the second intermediate in the aqueous cleavage of the Si-N bond of Si(NH2)(OH)2-NH2 (a cluster model of silicon nitride) by OH⁻ (3 further explicit waters, etchant at 1 mol/L, associative path; at this point: adduct) was studied in B3LYP-D4/C-PCM, where its d(Si–N) for the bond to the leaving group equals 1.725 Å.

Within B3LYP-D4/C-PCM, the third transition state in the aqueous cleavage of the Si-N bond of Si(NHSiH3)(NH2)2-NH2 (a cluster model of silicon nitride) by acid hydrolysis with H3O⁺ (3 further explicit waters, etchant at 1 mol/L, associative path; at this point: 2 H transfers) is found to have a d(Si–N) for the bond to the leaving group of 2.062 Å and a magnitude of the imaginary wavenumber of 733 cm-1.

Within ωB97X-D3(BJ), the transition state of the gas-phase reaction Si(CH3)2(N(CH3)2)2 + cyclo[OSiH2OSiH2OSiH2] → Si(CH3)2(N(CH3)2)(OSiH2OSiH2OSiH2N(CH3)2) (singlet path; second reactant: a molecular model of a siloxane ring of three Si; surface modeled: silica) is found to have a breaking Si–N bond length of 1.93 Å, an order of the breaking silicon-nitrogen bond from Mayer analysis of 0.71, a breaking Si–O bond length of 1.83 Å, an order of the breaking silicon-oxygen bond from Mayer analysis of 0.68, a r(Si–O) for the bond being formed of 1.81 Å and a Mayer bond order (MBO) of the Si–O bond being formed of 0.75.

Within B3LYP-D4/C-PCM, the second intermediate in the aqueous cleavage of the Si-N bond of Si(NH2)2F-NHSiH3 (a cluster model of silicon nitride) by H2F3⁻ (3 further explicit waters, etchant at 1 mol/L, associative path; at this point: adduct) is found to have a d(Si–N) for the bond to the leaving group of 1.704 Å.

the second intermediate in the aqueous cleavage of the Si-N bond of Si(NH2)2F-NHSiH3 (a cluster model of silicon nitride) by HF with H3PO4 (3 further explicit waters, etchant at 1 mol/L, its parts already together, associative path; at this point: adduct) was studied in B3LYP-D4/C-PCM, where its d(Si–N) for the bond to the leaving group equals 1.699 Å.

the intermediate in the aqueous cleavage of the Si-N bond of Si(NH2)2F-NHSiH3 (a cluster model of silicon nitride) by HF (no further explicit waters, etchant at 1 mol/L, associative path; at this point: adduct) was studied in B3LYP-D4/C-PCM, where its d(Si–N) for the bond to the leaving group equals 2.074 Å.

Within B3LYP-D4/C-PCM, the first transition state in the aqueous cleavage of the Si-N bond of SiH2(NH2)-NHSiH3 (a cluster model of hydrogen-rich nitride or polysilazane) by water (helped by H3PO4) (3 further explicit waters, etchant at 1 mol/L, associative path; at this point: Si-O forms) is found to have a d(Si–N) for the bond to the leaving group of 1.712 Å, a magnitude of the imaginary wavenumber of 59 cm-1, a bond-forming Si–O distance of 2.214 Å and a forming bond–leaving group bond angle of 81 deg.

Within ωB97X-D3(BJ), the product complex of the gas-phase ligand exchange Mo(N(CH3)2)4 + SiH2Cl2 → Mo(N(CH3)2)3Cl + SiH2ClN(CH3)2 (spin singlet) is found to have a d(Si–N) for the bond formed by the reaction of 1.80 Å and a silicon-nitrogen bond order from Mayer analysis for the bond that the reaction forms of 0.84.

the fifth intermediate in the aqueous cleavage of the Si-N bond of Si(NH2)2-NH in the ring Si(NH2)2NH(SiH2NH) (a cluster model of silicon nitride) by water (helped by H3PO4) (3 further explicit waters, etchant at 1 mol/L, associative path; at this point: adduct) was studied in B3LYP-D4/C-PCM, where its d(Si–N) for the bond to the leaving group equals 2.051 Å, its Si-O bond length (entering group) equals 1.627 Å and its angle of the new bond relative to the bond to the leaving group equals 94 deg.

Within B3LYP-D4/C-PCM, the silicon nitride cluster model Si(OH)3-NHSiH3 in the second intermediate state of its Si–N bond-breaking reaction with aqueous HF2⁻ (3 further explicit waters, etchant at 1 mol/L, associative path; at this point: adduct) is found to have a d(Si–N) for the bond to the leaving group of 1.991 Å, a Si-F bond length (entering group) of 1.707 Å and an angle of the new bond relative to the bond to the leaving group of 175 deg.

the second intermediate in the aqueous cleavage of the Si-N bond of SiF3-N(SiH3)2 (a cluster model of silicon nitride) by HF with acetic acid (3 further explicit waters, etchant at 1 mol/L, its parts already together, associative path; at this point: adduct) was studied in B3LYP-D4/C-PCM, where its d(Si–N) for the bond to the leaving group equals 1.956 Å.

Within ωB97X-D3(BJ), the reactant complex of the gas-phase reaction Si(CH3)3(NHSi(CH3)3) + Si(NH2)4 → Si(CH3)3(NH2) + Si(CH3)3(NHSi(NH2)3) (singlet; second reactant: a molecular model of an amino group; surface modeled: silicon nitride) is found to have a Si-N distance (shorter bond that the reaction breaks) of 1.72 Å, a Si-N Mayer bond order (shorter bond that the reaction breaks) of 1.21, a Si-N distance (longer bond that the reaction breaks) of 1.73 Å, a Si-N Mayer bond order (longer bond that the reaction breaks) of 1.05, a Si–N bond length (shorter bond formed by the reaction) of 3.85 Å and a MBO of the shorter Si–N bond formed by the reaction of 0.00.